As1 Ga1 (space group #107)
functional: LDA
density of states N(E) averaged over approximately E$_{F}$ ± 0.2 eV: 0.404 states/eV per atom
mean Fermi speed: 8.693 10⁵ m/s
direction-averaged Drude plasma frequency: 7.032 eV
ab-plane unscreened plasma frequency: 8.198 eV
intraband plasma energy for polarisation parallel to the c axis: 3.730 eV
product of resistivity and electron mean free path, averaged over directions: 10.36 10⁻¹⁶ Ω m²

SrIrRhSe6 (space group P312)
functional: AM05
density of states N(E) averaged over approximately E$_{F}$ ± 0.2 eV: 0.384 states/eV per atom

Au1 Hf1 Nb1 Ti1 (space group #99)
functional: vdW-DF3-opt1
density of states N(E) averaged over approximately E$_{F}$ ± 0.2 eV: 0.997 states/eV per atom
mean Fermi speed: 3.594 10⁵ m/s

Al1 Mn1 (space group #123)
functional: HSEsol
density of states N(E) averaged over approximately E$_{F}$ ± 0.2 eV: 0.319 states/eV per atom
spin polarization near the Fermi level: -52.32 %
maximum local spin moment: 3.831 μ_B
lab value: Al1 Mn1 (τ, P4/mmm): ordered moment 1.94 μB (for Mn)

BeZn2 (space group I4/mmm)
functional: LAK
density of states N(E) averaged over approximately E$_{F}$ ± 0.2 eV: 0.234 states/eV per atom

Cu1 Pd2 Zn1 (space group #225)
functional: r²SCAN+rVV10
density of states N(E) averaged over approximately E$_{F}$ ± 0.2 eV: 0.161 states/eV per atom
mean Fermi speed: 10.23 10⁵ m/s

N4 Ti1 V1 W2 (space group #25)
functional: HSE06
density of states N(E) averaged over approximately E$_{F}$ ± 0.2 eV: 0.258 states/eV per atom

Mo2 Zn1 (space group #164), on the lattice of Mo2Al
functional: PBEsol
density of states N(E) averaged over approximately E$_{F}$ ± 0.2 eV: 0.372 states/eV per atom
mean Fermi speed: 5.928 10⁵ m/s
direction-averaged Drude plasma frequency: 5.095 eV
ab-plane unscreened plasma frequency: 5.352 eV
product of resistivity and electron mean free path, averaged over directions: 12.76 10⁻¹⁶ Ω m²
in-plane ρλ product: 11.62 10⁻¹⁶ Ω m²

In2 Pt1 (space group #140)
functional: N12
remark: doubtful
density of states N(E) averaged over approximately E$_{F}$ ± 0.2 eV: 0.372 states/eV per atom

ε-Ag3Sn (space group Pmmn)
functional: LDA
density of states N(E) averaged over approximately E$_{F}$ ± 0.2 eV: 0.279 states/eV per atom

Cu2 Mo1 (space group #123)
functional: HSE06
density of states N(E) averaged over approximately E$_{F}$ ± 0.2 eV: 0.620 states/eV per atom

B2 Co1 Mo2 (space group #71), -0.5% biaxial strain in the (001) plane
functional: PBEsol
density of states N(E) averaged over approximately E$_{F}$ ± 0.2 eV: 0.529 states/eV per atom
energy relative to the unstrained structure: 1.071 meV/atom
average in-plane stress (tensile positive): -3.414 GPa

Co3 Si1 (space group #194)
functional: rVV10
density of states N(E) averaged over approximately E$_{F}$ ± 0.2 eV: 1.162 states/eV per atom

Cu2 Ni1 (space group #164), +1.5% uniaxial strain along [11-20]
functional: OFR2
density of states N(E) averaged over approximately E$_{F}$ ± 0.2 eV: 0.592 states/eV per atom
mean Fermi speed: 4.777 10⁵ m/s
energy relative to the unstrained structure: 1.621 meV/atom
tension-positive uniaxial stress: 2.983 GPa

CsRbO2Cl (space group Cm)
functional: LAK
density of states N(E) averaged over approximately E$_{F}$ ± 0.2 eV: 1.775 states/eV per atom

Hf1 La1 Ni2 (space group #38)
functional: GAM
density of states N(E) averaged over approximately E$_{F}$ ± 0.2 eV: 0.915 states/eV per atom
mean Fermi speed: 2.616 10⁵ m/s